First-principles data

- amorphous SiO<sub>2</sub> film surface with an areal OH density of 4.1/nm², reaction O-H* + MoO2Cl2 → O-MoO2Cl* + HCl at a full inhibitor layer of CF3COOH (bound by CF3COOH + OH* → C2O2F3* + H2O; 3.4 per nm²), less one molecule per cell,, lateral cell area 1.45 nm², under 10 Pa of gas: transition-state theory on HSE06-D3(BJ)//r2SCAN+rVV10 (remark: not checked against measurements; one patch of a glass that a learned potential made; the slab has a lower form; with estimated vibrations) Arrhenius activation energy of the surface reaction starting from the adsorbed state at 400 °C 0.96 eV, base-10 logarithm of the unimolecular rate constant from the adsorbed state in s⁻¹ at 400 °C 4.3, log10 of the backward rate constant (s⁻¹) at 400 °C 8.5, log10 of the reactive sticking coefficient at 400 °C -7.5
- amorphous Si3N4 with 4.3 NH2 and 4.3 NH per nm², reaction N-H* + Hf(NMe2)4 → N-Hf(NMe2)3* + HNMe2 (Hf(NMe2)4 = tetrakis(dimethylamido)hafnium) at a full inhibitor layer of 2,2,6,6-tetramethyl-3,5-heptanedione (enol) (bound by Hthd + NH2* → C11H19O2* + NH3; 1.7 per nm²), less one molecule per cell,, 1.16 nm² cell, gas at 10 Pa: transition-state theory on ωB97M-V//r2SCAN+rVV10 (remark: not checked against measurements; its edge-sharing tetrahedra may be unusually reactive; one patch of a glass that a learned potential made; the reference layer relaxed to a lower form; the slab has a lower form; with estimated vibrations) Arrhenius activation energy of the surface reaction starting from the adsorbed state at 250 °C 0.98 eV, base-10 logarithm of the unimolecular rate constant from the adsorbed state in s⁻¹ at 250 °C -2.1, log10 of the backward rate constant (s⁻¹) at 250 °C 2.3, log10 of the reactive sticking coefficient at 250 °C -10.9
- amorphous Al<sub>2</sub>O<sub>3</sub> film surface with an areal OH density of 7.2/nm², reaction [C6H6N]* + MoOF4 → F* + [C6H6N]MoOF3 at a full inhibitor layer of aniline (bound by aniline + OH* → C6H6N* + H2O; 4.5 per nm²), lateral cell area 1.11 nm², under 10 Pa of gas: transition-state theory on optB88-vdW//r2SCAN+rVV10 (remark: not checked against measurements; from a constrained structure, not a true saddle; one patch of a glass that a learned potential made; the slab has a lower form; the top may be a constrained point on the way into the layer; with estimated vibrations) Arrhenius activation energy of the surface reaction starting from the adsorbed state at 400 °C 0.92 eV, base-10 logarithm of the unimolecular rate constant from the adsorbed state in s⁻¹ at 400 °C 5.3, log10 of the reactive sticking coefficient at 400 °C -7.7